Simulation summary

Formula, Symmetry, System, Method, VBM depth below vacuum [eV]
PdSe6I2, "P-1, no. 2", "2D sheet, layer count 1", LDA, 5.59
(110) Zn2SeTe surface, "I-42d, no. 122", 14.5 Å thick film, WC, 5.41
(110) RbAlO2 surface, "I-42d, no. 122", 15.8 Å thick film, r2SCAN+D3(BJ)-ATM, 4.91
Hf3TiSe8, "P2/m, no. 10", "2D sheet, 2L", HSE06+D3, 5.89
SrGe2As2, "R-3m, no. 166", "2D sheet, 2L", r2SCAN+rVV10, 4.20
Ga2AlPAs2, Imm2, "(010) surface, 17.8 Å film", LDA, 5.34
Li2PtBr6, P-31m, "sheet, 2 layers", HSE12s, 8.05
(110) AuAlS2 surface, "P2/c, no. 13", 6.3 Å thick film, optPBE-vdW, 6.80